Calculated properties

Formula	Space group	System	Method	Remark	Result
SrPt2Cd4	P42/mnm	r2SCAN structure	PBEsol + Boltzmann transport with a constant mean free path	the same calculation in r2SCAN missed its lab check; a component's sign depends on the scattering that is assumed	ordinary weak-field Hall coefficient at 295 K (negative if electron-like) (field along a) 0.610 ×10⁻¹⁰ m³/C; ordinary weak-field Hall coefficient at 295 K (negative if electron-like) (field along c) -0.381 ×10⁻¹⁰ m³/C; ordinary weak-field Hall coefficient at 295 K (negative if electron-like) (averaged over directions) 0.279 ×10⁻¹⁰ m³/C
free pair of neutral nickel and xenon atoms	-	lowest-energy electronic solution found, vs. two non-interacting atoms	scalar-relativistic CCSD(T)	not checked against measurements	interaction energy (1.4 Å apart) 25.22 eV; interaction energy (1.5 Å apart) 16.04 eV; interaction energy (1.6 Å apart) 10.09 eV; interaction energy (1.8 Å apart) 3.839 eV; interaction energy (2 Å apart) 1.489 eV; interaction energy (2.2 Å apart) 0.859 eV
SiH4 on fluorinated m-HfO2(-111), surface F density 18.3 × 10¹⁴ cm⁻²	-	0.76 intact molecules per nm²	RPBE-D3//r2SCAN+rVV10	not checked against measurements; the surface is metastable, as it has a lower form	adsorption energy (negative if bound) -0.15 eV
O/TiN(111) (1 ML in bulk-continuation N sites, 1/3 of the O present as OH)	-	Cl atom (bonded to Ti of the surface) of adsorbed atomic Cl, adsorbate coverage of 1.08 per nm²	r2SCAN on r2SCAN+rVV10 geometries	an idealized termination; a bond of the surface opens	Bader charge of Cl (ground state) -0.60 e
single Si vacancy in the near-interface region of HfO2 on (001)-oriented Si	-	at a depth of 8.5 Å in the Si from interface 1, between its upper (001) surface and HfO2, site bound to 4 Si	r²SCAN	one site in one model; one charge is only metastable; the same calculation in HSE06 missed its lab check	transition level above valence band of Si (+2/+1) -0.36 eV
amorphous phase of In-Ga-Zn-O with 1:1:2 cation stoichiometry	-	O atom (bonded to 4 In; 2.95 Å from the defect) at an O vacancy holding one H (charge -1; as H on metal; the missing O was bonded to 2 In and 2 Zn; nearest metals In at 1.7 Å, Zn at 1.9 Å, Zn at 2.0 Å, Zn at 2.6 Å and Zn at 3.3 Å)	LAK on r2SCAN geometries	such values missed their lab check; a learned potential made the glass; it may ionize in a larger cell; metals trap two of the electrons, and in HSE06 such forms are almost never as stable as charge +1; includes a lasting rearrangement of the glass; the sign means little, as η is near 1	quadrupole coupling C_Q of ¹⁷O -1.52 MHz
amorphous InGaZnO4	-	In atom (bonded to 6 O; to 5 O without the defect; 3.86 Å from the defect) at interstitial H (charge -1; as H on metal; nearest metals In at 1.7 Å, Ga at 1.9 Å, Ga at 2.9 Å, In at 3.4 Å and In at 3.5 Å)	r²SCAN	not checked against measurements; a learned potential made the glass; usually not the lowest form at this charge; without the cell's charged background, about 0.2 eV higher per unit of positive charge; with the core hole its sign may differ	initial-state In 1s binding-energy shift (relative to its element's mean in the defect-free film) -0.55 eV; initial-state In 1s binding-energy shift (relative to the same atom without the defect) -0.15 eV
non-crystalline Al2O3 with 7.2 surface OH groups per square nanometer	-	reaction Mo(CO)6 → Mo(CO)5* + CO at a full inhibitor layer of acetic acid (bound by AcOH + OH* → C2H3O2* + H2O; 5.4 per nm²), 1.11 nm² slab cell, gas phase at 10 Pa	transition-state theory on optB88-vdW//r2SCAN+rVV10	not checked against measurements; a surface atom is drawn up, over an unknown barrier; an unconfirmed saddle; one patch of a glass that a learned potential made; the reference layer relaxed to a lower form; the slab has a lower form; with estimated vibrations	log10 of the rate constant of the reaction from the adsorbed state in s⁻¹ (250 °C) -12.1
free pair of neutral palladium and iodine atoms	-	most stable electronic state found	scalar-relativistic r2SCAN	-	highest occupied orbital energy (0.8 Å apart) -1.70 eV; highest occupied orbital energy (0.9 Å apart) -1.70 eV; highest occupied orbital energy (1 Å apart) -3.78 eV; highest occupied orbital energy (1.1 Å apart) -5.25 eV; highest occupied orbital energy (1.2 Å apart) -5.84 eV; highest occupied orbital energy (1.3 Å apart) -5.76 eV
wurtzite zinc oxide	P63mc	Si_Zn-V_Zn, charge +2, spin 1, about Cs symmetry, nucleus: O with 4 Zn at 1.95 to 1.98 Å, 3.03 Å from the atom with the most spin, mean of 2 alike	HSE06	-	principal ¹⁷O hyperfine value (smallest in size) 0.89 MHz; principal ¹⁷O hyperfine value (middle in size) 0.93 MHz; principal ¹⁷O hyperfine value (largest in size) -7.47 MHz; core-polarization part of the isotropic ¹⁷O hyperfine coupling 2.31 MHz
free pair of neutral cadmium and xenon atoms	-	lowest-energy electronic solution found, vs. two non-interacting atoms	scalar-relativistic MP2	not checked against measurements	interaction energy (0.9 Å apart) 473.5 eV; interaction energy (1 Å apart) 301.0 eV; interaction energy (1.1 Å apart) 193.2 eV; interaction energy (1.2 Å apart) 126.2 eV; interaction energy (1.3 Å apart) 84.19 eV; interaction energy (1.4 Å apart) 57.24 eV
amorphous phase of In-Ga-Zn-O with 2:1:2 cation stoichiometry	-	O atom (bonded to 1 In, 1 Ga and 2 Zn; 2.52 Å from the defect) at an O vacancy holding one H (charge -1; as H on metal; the missing O was bonded to 2 In and 2 Zn; nearest metals Zn at 2.0 Å, In at 2.1 Å, In at 2.3 Å, Zn at 2.4 Å and Ga at 2.7 Å)	r²SCAN	such values missed their lab check; a learned potential made the glass; it may ionize in a larger cell; metals trap two of the electrons, and in HSE06 such forms are almost never as stable as charge +1	quadrupole coupling C_Q of ¹⁷O 2.77 MHz; field-gradient asymmetry η 0.57
clean tungsten (110) surface	-	tricarbonyl(trimethylenemethane)ruthenium adsorbed on a full inhibitor layer of (dimethylamino)trimethylsilane (bound by SiMe3(NMe2) → SiC5H14N* + ½ H2; 2.0 per nm²), less one molecule per cell,, slab cell with a surface area of 1.48 nm²	rev-vdW-DF2//r2SCAN+rVV10	not checked against measurements	molecular adsorption energy (negative if bound) -4.67 eV
gaseous MoCl4(NEt2)⁺	-	singlet, cation of: tetrachloro(diethylamido)molybdenum	ωB97X-D3(BJ)	the ion is at best metastable	zero-point energy 3.985 eV
sinoite (disilicon dinitride oxide)	-	V_O-V_Si, charge -1, spin 1/2, about C1 symmetry, nucleus: Si with 3 N at 1.63 to 1.78 Å and 1 O at 1.67 Å, 4.45 Å from the atom with the most spin	DD-PBE0 on HSE06 geometries	-	net spin on the atom (in its Voronoi cell) 0.004 electrons
clean ruthenium (0001) surface	-	bis(ethylcyclopentadienyl)ruthenium adsorbed on a full inhibitor layer of N,N-dimethylaniline (bound by PhNMe2 → C8H10N* + ½ H2; 1.9 per nm²), slab cell with a surface area of 1.57 nm²	r2SCAN+rVV10	-	shortest distance from the molecule's C to an inhibitor's H 2.57 Å; height of the precursor's Ru above the undisturbed layer's top heavy atom 2.6 Å; net Bader charge of the adsorbed molecule -0.01 e